Calculations on Cd5MgS5Se (P31m) with PET-OMat-S (machine-learned potential) yield a Voigt–Reuss–Hill shear modulus of 17.26 GPa, a polycrystalline Young's modulus (Hill) of 46.62 GPa, an elastic stiffness coefficient c11 of 75.93 GPa, an elastic stiffness coefficient c12 of 43.11 GPa, an elastic stiffness coefficient c13 of 36.18 GPa and an elastic stiffness coefficient c33 of 83.99 GPa.
With DFT (PBE), we obtain for NbTaO5 (P2_1/m) an atomic volume of 14.2 Å3/atom.